DFT results

## NaInSnSe4 (space group #82)
r²SCAN+rVV10 results
Se 4p PDOS per atom integrated over occupied states: 4.6
occupied Se 4p band centre relative to the VBM: -1.49 eV

## NaAg2UCl8 (space group #2)
r²SCAN+U results
magnetic moment: 0.1 μB/atom

## B19 TiPt
r²SCAN results
shortest Ti–Pt bond length: 2.74 angstrom

## PbSb2O6 (space group #162)
r²SCAN results
K_0: 106 GPa

## Mg4PdPt5 (space group #47)
r²SCAN results
density of states at the Fermi level with spin-orbit coupling: 0.40 per eV per atom

## TiNbPtAl (space group #47)
r²SCAN results
enthalpy of formation: -0.7 eV atom⁻¹

## Zr4Sb3 (space group #220)
r²SCAN results
density of states at the Fermi level with spin-orbit coupling: 0.74 per eV per atom

## BaIn2Bi2 (space group P63/mmc)
r²SCAN+rVV10 results
real permittivity ε′ at 633 nm: 19
imaginary part of the dielectric function at 633 nm: 16

## C16H24N2NiO10S2 (space group #2)
r²SCAN+rVV10 results
magnetic moment: 0.0 μB/atom

## RaPu(PO4)2 (space group #15)
r²SCAN shifted to the HSE06 gap results
long-wavelength index of refraction: 1.83
electronic contribution to the dielectric constant: 3.34
refractive index at 589 nm: 1.87
long-wavelength Δn: 0.050
birefringence at a wavelength of 589 nm: 0.060
Abbe number: 27

## Cs2CaThTe4 (space group #10)
r²SCAN+rVV10 results
electron effective mass along b: 0.39 m₀
effective electron mass m*_e (∥ [101]): 0.61 m₀
m_e* (8° from [10−1]): 3.6 m₀

## Bi3(Se2O5)(SeO3)3F (space group #4)
r²SCAN shifted to the HSE06 gap with spin–orbit coupling results
long-wavelength index of refraction: 2.01
electronic contribution to the dielectric constant: 4.03
refractive index at 589 nm: 2.07
long-wavelength Δn: 0.033
birefringence at a wavelength of 589 nm: 0.035
Abbe number: 22

## SrAlSi (space group #187)
r²SCAN results
imaginary dielectric function ε_2 (interband only) at 3 eV: 11
imaginary dielectric function ε_2 (interband only) at 5 eV: 6.2

## YCuIn (space group #51)
r²SCAN results
real permittivity ε′ at 633 nm: -3.3
imaginary part of the dielectric function at 633 nm: 18

## Na4PdGeO6 (space group #5)
r²SCAN results
electron effective mass along b: 3.4 m₀
conduction-band effective mass at 5° from the c axis: 3.9 m₀
electron effective mass at 5° from the normal to the bc plane: 5.3 m₀

## Nb4InB2As (space group #187)
r²SCAN results
Nb 4d PDOS per atom integrated over occupied states: 4.1
centre of gravity of the occupied Nb 4d states with respect to the Fermi energy: -2.69 eV
In 5s PDOS per atom integrated over occupied states: 1.1
centre of gravity of the occupied In 5s states with respect to the Fermi energy: -5.41 eV
In 5p PDOS per atom integrated over occupied states: 2.1
centre of gravity of the occupied In 5p states with respect to the Fermi energy: -2.59 eV